compound, space group, method, result
Cs-Ag-Bi compound Cs2AgBi, "Cmcm, orthorhombic", HSEsol, formation energy -0.39 eV per atom
K5Co2Fe3O10 (potassium cobalt iron oxide), "I-42d, tetragonal", r²SCAN+U, ρ 3.47 g/cm3; formation energy with respect to competing phases 9 meV/atom
TiTa4N5 (titanium tantalum nitride), "P63/mmc, hexagonal", DFT (r2SCAN), formation energy -1.43 eV per atom
KBeAs (potassium beryllium arsenide), "P63/mmc, hexagonal", DFT (r2SCAN), net spin moment 0.00 μB per atom